Simulation summary

crystal  space group  case  functional  remark  result
thortveitite-type indium pyrosilicate  -  W(Si), 1 out of 6  DFT (r2SCAN)  -  total magnetic moment per cell 1.926 Bohr magnetons
Cs2KRbTe4Se2  Cm  -  optPBE-vdW  doubtful  orientationally averaged effective hole mass (harmonic average) 1.519 m₀
ordered Rb0.5K2.5As(11-20) surface  P3m1  14.4 Å thick layer  HSEsol  doubtful: it includes the strain energy of another functional's geometry  surface energy per unit area 0.27 J/m²
Ti6MoCo5  Immm  -  DFT (r2SCAN)  doubtful  Voigt–Reuss–Hill shear modulus 86.49 GPa; Young's modulus (Voigt–Reuss–Hill average) 219.8 GPa; ν_VRH 0.271; polycrystalline longitudinal elastic wave velocity vl 6.333 km/s; polycrystalline shear wave velocity 3.551 km/s; θD^el 492.0 K
wurtsalt ZnZrN2(11-20) surface  -  6.5 Å thick layer  DFT (PBEsol)  -  CBM depth below vacuum 2.35 eV
Zr2Zn3  P4/mbm  neutral Zn vacancy (4-fold site), 30-atom cell, Zr-rich  DFT (LDA)  doubtful: it includes the strain energy of another functional's geometry  energy of formation 2.29 eV
Sc5Ge2Te2  Cmce  Va(Sc)^0 (14-fold site), supercell size: 36 atoms, reference: pure elements  DFT (LDA)  doubtful: it includes the strain energy of another functional's geometry  energy of formation 2.02 eV
Ti6In2O(10-10) surface  P-3m1  10.2 Å thick layer  DFT (PBEsol)  -  vacuum work function 4.19 eV
PtCu2(11-20) surface  P-3m1  8.0 Å thick layer  hybrid DFT (HSE06)  doubtful: it includes the strain energy of another functional's geometry  surface energy per unit area 1.85 J/m²
Co2HfSi2  I4/mmm  Re(Si), 1 out of 10  DFT (PBEsol)  -  energy of substitution 3.50 eV
TaMo2BC  Pmc21  -  TM  -  N(E) within ~0.4 eV of EF 0.512 states/eV per atom
Hg3STe2(100) surface  Imm2  8.9 Å thick layer  r2SCAN+D4  -  calculated E_gap 1.02 eV
Pt8Ag  P-31m  -  rMS-RPBEl  -  N(E) within ~0.2 eV of EF 1.435 states/eV per atom
ZrNb3V8  P3m1  -  DFT (PBEsol)  -  N(E) within ~0.4 eV of EF 1.144 states/eV per atom
Cd4Mg3ZnS2Te6  Cm  -  DFT (PBEsol)  -  atomic volume 30.3 A^3/atom
UNi3Pt2  Imm2  -  HISS  -  calculated E_gap 0.00 eV
Ru4Zn23In  Cmmm  -  DFT (r2SCAN)  -  N(E) within ~0.4 eV of EF 0.349 states/eV per atom
Ag5Se(10-10) surface  P-62m  17.5 Å thick layer  DFT (PBEsol)  -  surface energy per unit area 0.82 J/m²
ordered Ta0.125Nb0.875  I4/mmm  Ta(Nb)^0 (site 1 of 3), periodic cell with 32 atoms  DFT (r2SCAN)  -  mean radial displacement of the defect's first coordination shell (positive outward) 0.005 Å; greatest distance moved by any host atom 0.021 Å
ZnHg4Se2Te3  Cm  -  MACE-MPA-0 (machine-learned potential)  -  Voigt–Reuss–Hill shear modulus 14.44 GPa; Young's modulus (Voigt–Reuss–Hill average) 38.35 GPa; Γ-point frequency of the computational cell's topmost phonon branch 177.3 1/cm; alloy formation enthalpy from the Imm2 parent compounds Zn5Se2Te3 and Hg5Se2Te3 8.665 meV per atom; ν_VRH 0.328; polycrystalline longitudinal elastic wave velocity vl 2.817 km/s
Ca3Y3As2PS3  Cm  -  DFT (PBEsol)  -  polycrystalline shear wave velocity 3.426 km/s; θD^el 396.5 K
GdAuCu4  F-43m  Fe(Cu), 1 out of 16  DFT (r2SCAN)  doubtful: it includes the strain energy of another functional's geometry  energy of substitution 0.89 eV
OsBr4 (osmium(IV) bromide)  Cmmm  -  DFT (LDA)  -  maximum local spin moment 1.010 Bohr magnetons
Si2GeO6  C2  -  DFT (r2SCAN)  -  average distance between Si and its 4 nearest neighbours 1.619 Å
RuRhCoAl3  P3m1  (11-20) surface, 8.3 Å film  DFT (PBEsol)  -  vacuum work function 4.85 eV
Mo2VO6  P42/mnm  -  DFT (r2SCAN)  -  N(E) within ~0.4 eV of EF 0.400 states/eV per atom; spin polarization around the Fermi energy 27.37 %; maximum local spin moment 1.207 Bohr magnetons
WNi2Co  Ama2  -  MACE-MPA-0 (machine-learned potential)  -  formation energy per atom -0.08 eV/atom
IrBi3O7  Cmcm  Se substituting for Bi (4-fold site), 1 in 12  DFT (r2SCAN)  doubtful: the cell's symmetry or starting geometry may have kept it from a lower structure  energy of substitution 3.25 eV
RbLaW2O8 (rubidium lanthanum tungstate)  C2/m  P(O) (site 4 of 5), 1 out of 16  hybrid DFT (HSE06)  doubtful: differences from other cells or methods may come from unequal k-meshes, smearings or other settings  maximum local spin moment 0.395 Bohr magnetons
RhNiCuGa(110) surface  F-43m  4.1 Å thick layer  DFT (PBEsol)  -  vacuum work function 4.93 eV
CoSn2  I4/mcm  Ti substituting for Sn, 1 in 16  r2SCAN+SOC  -  energy of substitution -0.85 eV
Pb2SnS2Se  P-3m1  (10-10) surface, 10.9 Å film  hybrid DFT (HSE06)  -  calculated E_gap 1.14 eV